DFT results

According to rev-vdW-DF2, ordered CdSe0.75Te0.25 (P3m1) (under uniaxial strain of -3% in the [0001] direction) (remark: doubtful: the gap is so narrow that the bands may be crossed or inverted) has a calculated min. direct gap of 0.087 eV.